YTaN₂O [Pnma, No. 62], (110) surface, 9.2 Å slab | PBEsol | conduction band minimum below the vacuum level: 3.53 eV
AlAsSiS [P3m1], sheet, 3 layers | MS-PBEl (remark: doubtful) | conduction band minimum below the vacuum level: 5.29 eV
Sr₂Ru₃O₈ [C2/m, No. 12], (110) surface, 5.4 Å slab | r2SCAN | conduction band minimum below the vacuum level: 3.45 eV
AgIn₂SbTe₂ [Cmc2₁, No. 36], (110) surface, 13.7 Å slab | TM | conduction band minimum below the vacuum level: 3.95 eV